First-principles data

Task: estimate the DFT-r2SCAN result for LuMgF5 [P212121].
Answer: net moment 0.0 μB/atom

Q: What does DFT-HSE06 give for In2TeSe [P63mc]?
A: The calculated band gap is 1.2 eV.

Q: What does r²SCAN+rVV10 give for ordered Cs1.5Li0.5Hf2S5 [Cm]?
A: The volume is 27 Å³/atom.

Task: estimate the DFT-r2SCAN result for Ti4CuH5 [I-4m2].
Answer: energy of formation -0.4 eV/atom

Task: estimate the DFT-r2SCAN result for LiGaGe6Te2 [P3m1].
Answer: density 5.04 g/cm³, energy above competing phases 97 meV/atom, cohesive energy 3.42 eV/atom and states at Fermi level 0.12 per eV per atom

Q: What does DFT-r2SCAN give for NaGeSbO5 [C2/c]?
A: The energy of formation is -1.8 eV/atom.

Task: estimate the r²SCAN, for the best-conducting or the mean polarisation result for YRu2SiC [Cmcm] (remark: above a zero of ε1 at 1.41 eV that is too damped to count).
Answer: energy of the lowest plasmon for the best-conducting or the mean polarisation 18.85 eV

Task: estimate the r²SCAN+U result for SrNiO2 [Fd-3m].
Answer: net moment 0.5 μB/atom

Q: What does rev-vdW-DF2 give for Pb2CdO2Cl2 [C2/m]?
A: The net moment is 0.0 μB/atom.

Task: estimate the r²SCAN+rVV10 result for Zn2Sn4As5 [P-3m1].
Answer: volume 22 Å³/atom

Task: estimate the DFT-r2SCAN result for LiNbO3-type ZnSnO3.
Answer: calculated band gap 2.0 eV
Experiment gives it a band gap of 3.4 eV.

Task: estimate the DFT-r2SCAN result for ZrSbAs [P4/nmm].
Answer: volume 22 Å³/atom

Q: What does DFT-r2SCAN give for Na3Pt2H9 [P-3m1]?
A: The volume is 10 Å³/atom.

Task: estimate the DFT-r2SCAN result for Li2WO4 [P2/c].
Answer: energy of formation -2.3 eV/atom
Measurements on Li2WO4 (R-3) find a formation enthalpy of -1603 kJ/mol.

Q: What does DFT-r2SCAN give for Ba2CuH6 [Fm-3m]?
A: The energy of formation is -0.4 eV/atom.

Q: What does PBEsol, fully quasi-harmonic give for ordered YThSb0.5As1.5 [R-3m]?
A: The mean linear thermal expansion at 300 K in the full quasi-harmonic approximation by PBEsol is 8.8 10⁻⁶/K.

Task: estimate the DFT-r2SCAN result for BaLa2CdO5 [I4/mcm].
Answer: net moment 0.0 μB/atom

Q: What does a calculation of effective masses (r²SCAN on HSE06's structure, without spin-orbit coupling) give for cubic double perovskite Sr2AlSbO6?
A: The hole mass in the lightest direction is 1.71 mₑ, the hole mass in the heaviest direction is 1.71 mₑ, the holes' distance to the next band at their edge is 0.00 eV, the least vertical distance from the electrons' band to the next, near its edge, in r2SCAN is 2.79 eV and the holes' least distance to the next band, among the states near their edge is 0.00 eV.

Q: What does DFT-PBEsol give for HfBi [P4/nmm]?
A: The volume is 25 Å³/atom.

Q: What does DFT-PBEsol give for YbRh2Si2 [I4/mmm]?
A: The phonon-limited resistivity at 300 K is 9 μΩ cm.

Q: What does anisotropic Eliashberg theory in r²SCAN give for Sc2ZrS4 [Cmmm]?
A: The superconducting temperature by anisotropic Eliashberg theory in r2SCAN is 3.3 K.

Q: What does r²SCAN+rVV10 give for Zn3As2O3Cl6 [I-43m]?
A: The density is 3.07 g/cm³, the energy above competing phases is 55 meV/atom and the cohesive energy is 3.30 eV/atom.

Q: What does linear response in r²SCAN give for CuPH [P4/nmm]?
A: The electron-phonon coupling λ in r2SCAN is 0.36.

Q: What does DFT-HSE06 give for CaPbTi2O6 [R3]?
A: The calculated band gap is 3.4 eV.